Task: estimate the HSE06 ΔSCF on r2SCAN geometries result for an In atom (with a share of the trapped electrons; neighbours O at 2.14, 2.21, 2.24 and 2.36 Å; nearest metal Ga at 2.80 Å; 1.82 Å from the defect) at an O vacancy (charge 0; the missing O was bonded to 1 In, 1 Ga and 1 Zn; nearest metals Ga at 1.6 Å, In at 1.8 Å, Zn at 1.9 Å, Zn at 3.1 Å and Zn at 3.1 Å) in amorphous InGaZnO₄ with a low mass density of 5.53 g cm⁻³ (remark: not checked against measurements; a learned potential made the glass; includes a lasting rearrangement of the glass).
Answer: core-level In 3d binding-energy shift (relative to its element's mean in the defect-free film) -0.46 eV